Q: What does PBEsol give for the (100) surface of YScSb [P4/nmm] (6.4 Å film)?
A: The surface energy is 1.31 J/m2.

Task: estimate the LDA result for Ag2S2SeTeY2 [P1].
Answer: volume 22.7 Å³/atom

Task: estimate the optPBE-vdW result for the Pt-Ni compound Pt3Ni5 [Cmmm].
Answer: density of states within about 0.4 eV of the Fermi level 1.552 states/eV per atom, spin polarisation near the Fermi level -40.33 % and largest spin moment on one atom 0.669 μB

Q: What does HISS give for a (100)-oriented surface of AlAsGaN [Pmn21] (5.2 Å film)?
A: The calculated smallest direct gap is 2.148 eV.